DFT results

Task: estimate the mBEEF result for rhombohedral SrHfP₂ (R3̄m).
Answer: atomic volume 22.7 A^3/atom

Task: estimate the MN15 result for triclinic SnPbGe₂Si₈ (P1) (biaxial ε_∥ = -1.2%, (010) plane).
Answer: theoretical electronic band gap 1.78 eV

Task: estimate the HSE06 result for LaMgAsO (P4/nmm).
Answer: theoretical lowest direct bandgap 1.949 eV

Task: estimate the LDA result for Mg3Ga (Pm-3m) (remark: without LO-TO splitting).
Answer: ω_max(Γ) 281 cm^-1

Task: estimate the PET-OMAD-S+D3(BJ) (machine-learned potential) result for rhombohedral HgZn₄SeTe₄ (R3m).
Answer: heat of formation -0.28 eV per atom

Q: What does PBEsol give for MoW3O6 (R3)?
A: The atomic volume is 10.4 A^3/atom.

Q: What does PBEsol give for monoclinic Rb₂SnMg₂Te₄ (C2/m)?
A: The lowest zone-center optical phonon frequency (negative if imaginary) is 39.71 cm^-1, the mean clamped-ion dielectric constant is 7.222 and the n_avg (long-wavelength limit, mean over directions) is 2.687.

Q: What does PBEsol give for tetragonal W₃As₄ (I4/mmm)?
A: The heat of formation is 0.10 eV per atom.

Task: estimate the PBEsol result for W (Pm-3n).
Answer: electronic DOS in a window of about ±0.2 eV centered on the Fermi energy 0.308 states/eV per atom

Q: What does PET-MAD-S 1.6+D3(BJ) (machine-learned potential) give for monoclinic KCuH₂ (C2/m) ([001] axis strained uniaxially by +2%)?
A: The atomic volume is 15.4 A^3/atom.

Task: estimate the HISS result for hexagonal BaTiAs₂ (P6₃/mmc) (biaxial ε_∥ = +3.6%, (0001) plane) (remark: without LO-TO splitting).
Answer: ω_max(Γ) 263 cm^-1

Task: estimate the PBEsol result for SrAu3 (R-3m) (remark: without LO-TO splitting).
Answer: ω_max(Γ) 142 cm^-1

Task: estimate the r2SCAN result for HfZrCo2Zn (Imm2) (+1.5% uniaxial strain along [010]).
Answer: electronic DOS in a window of about ±0.2 eV centered on the Fermi energy 0.853 states/eV per atom, strain energy 2.214 meV atom⁻¹ and σ_uniaxial (tensile > 0) 2.907 GPa

Q: What does HSE06 give for trigonal Al₂PAs (P3m1)?
A: The theoretical electronic band gap is 2.30 eV.

Q: What does r2SCAN give for monoclinic Al₄N₃P (Pm) (biaxial ε_∥ = +3%, (001) plane) (remark: without LO-TO splitting)?
A: The ω_max(Γ) is 700 cm^-1.

Q: What does r2SCAN give for anatase TiO₂ (I4₁/amd) ([110] axis strained uniaxially by +0.5%)?
A: The strain energy is 0.149 meV atom⁻¹ and the σ_uniaxial (tensile > 0) is 0.910 GPa.

Q: What does PBEsol+U give for tetragonal CdZn₃Se₄ (P4̄m2) (biaxial ε_∥ = -1.5%, (110) plane)?
A: The strain energy is 2.396 meV atom⁻¹ and the half-trace of the in-plane stress tensor (compression negative) is -1.097 GPa.

Q: What does GW (G0W0@HSE06) give for orthorhombic B₄P₃N (Imm2) ((010) plane strained biaxially by +3%, remaining dimensions unchanged)?
A: The theoretical lowest direct bandgap is 1.487 eV.

Task: estimate the HSE06 result for tetragonal HfNi₂Si₂ (I4/mmm) (pressure: 10 GPa).
Answer: lowest zone-center optical phonon frequency (negative if imaginary) 158.3 cm^-1

Task: estimate the PBEsol result for ScTl2InCl6 (R3).
Answer: compression modulus 16 GPa

Task: estimate the HSE06 result for Mn3Pb (Pm-3m) (remark: not the ground state).
Answer: compression modulus 57 GPa

Q: What does AM05 give for rhombohedral ZnAl₄As₄S (R3m) (remark: doubtful: it includes the strain energy of another functional's geometry)?
A: The heat of formation is -0.46 eV per atom.

Task: estimate the HSE06 result for rhombohedral Cd₄SSeTe₂ (R3m) (biaxial ε_∥ = -0.5%, (0001) plane) (remark: without LO-TO splitting).
Answer: ω_max(Γ) 269 cm^-1

Task: estimate the rMGGAC result for wurtzite MgTe (P6₃mc) (biaxial ε_∥ = +1.5%, (0001) plane).
Answer: theoretical lowest direct bandgap 3.884 eV
Experimentally, unstrained MgTe (β, wurtzite, P63mc) has a band gap of 3.49 eV (direct).

Task: estimate the r2SCAN result for tetragonal CoRu₂Cu (P4/mmm).
Answer: atomic volume 12.5 A^3/atom

Q: What does r2SCAN give for rhombohedral RbK₂LaBr₆ (R3) (biaxial ε_∥ = -0.5%, (0001) plane)?
A: The lowest zone-center optical phonon frequency (negative if imaginary) is 34.82 cm^-1, the mean clamped-ion dielectric constant is 2.551, the n_avg (long-wavelength limit, mean over directions) is 1.597 and the optical birefringence (extraordinary minus ordinary) is -0.001.

Task: estimate the LDA result for tetragonal Na₃TaSe₄ (I4̄2m).
Answer: theoretical electronic band gap 2.12 eV

Q: What does mBEEF give for cubic ZrCu₂Zn (Fm3̄m)?
A: The electronic DOS in a window of about ±0.2 eV centered on the Fermi energy is 0.329 states/eV per atom and the ⟨v_F⟩ is 5.881 10⁵ m/s.

Q: What does r2SCAN give for tetragonal TiNbCN (P4/mmm) (at the lattice parameters of ZrNbCN)?
A: The avg. NN distance r_NN is 2.259 Å and the avg. NN distance at the Ti site (6 neighbors) is 2.270 Å.

Task: estimate the PBEsol result for Sc2InAlN4 (R-3m) (+1.5% biaxial strain in the (0001) plane).
Answer: theoretical electronic band gap 1.30 eV

Task: estimate the HSE06 result for cubic LuRu (Pm3̄m).
Answer: theoretical electronic band gap 0.00 eV

Task: estimate the r2SCAN result for tetragonal AgInAt₄ (I4̄) (biaxial ε_∥ = +0.8%, (001) plane).
Answer: atomic volume 46.5 A^3/atom